DFT results

| crystal | space group | system | theory | K_0 [GPa] |
|---|---|---|---|---|
| RuPr3Si3 | C2/m | - | r2SCAN | 80 |
| CuSiAsTe | R3m | - | r2SCAN+rVV10 | 70 |
| RhNi3Si4 | P21/m | - | r2SCAN | 189 |
| PdZr2 | Fd-3m | - | r2SCAN+rVV10 | 127 |
| Al5Mn2Sc | I4/mmm | without spin polarization | r2SCAN | 115 |
| CrAl24Y7O48 | C2 | - | r2SCAN | 170 |
| ZnSb2Te4 | R-3m | - | r2SCAN+rVV10 | 34 |
| chalcopyrite In0.5Al0.5As | - | - | r2SCAN | 67 |
| Sn3Sb4 | R-3m | - | r2SCAN+rVV10 | 45 |
| ordered Bi2Te0.5S2.5 | Cm | - | r2SCAN+rVV10 | 31 |
| Tc5Si3 | I4/mcm | - | PBEsol | 283 |
| Cu4Nd3Ge4 | Immm | - | PBEsol | 103 |
| Sc4N2S3 | C2/m | - | r2SCAN | 100 |
| Pd12LaB6 | Cmc21 | - | r2SCAN | 160 |
| Ga3Ti12Ge | P-6m2 | - | r2SCAN | 128 |
| W5Ta2 | R-3m | - | LDA | 302 |
| AuSi15C16 | I-43m | - | r2SCAN | 219 |
| Ti5Te4 | I4/m | - | r2SCAN+rVV10 | 35 |
| Bi2AsSe | R-3m | - | r2SCAN+rVV10 | 68 |
| Fe4MnSiB2 | I4/mcm | - | r2SCAN | 205 |
| Ni3YSi2 | C2/m | - | r2SCAN | 155 |
| La2C2S | C2/c | - | r2SCAN | 81 |
| Mn16O31F | Fmm2 | - | r2SCAN+U | 235 |
| TiSn2S4 | Pbam | - | r2SCAN+rVV10 | 25 |
| Gd3InO6 | Ia-3 | - | r2SCAN | 144 |
| C14 Laves phase KAu2 | P63/mmc | - | r2SCAN | 62 |
| Ag3Mg5 | Im-3m | - | r2SCAN | 61 |
| NiLaCa | Cmcm | - | r2SCAN | 31 |
| kagome Sn2Fe3 | - | - | r2SCAN | 81 |
| Zr2Ba2O5 | P4/mmm | - | r2SCAN | 117 |
| Na5CsTe3 | Cmcm | - | r2SCAN+rVV10 | 19 |
| MoIn2O6 | P42/mnm | - | r2SCAN+rVV10 | 195 |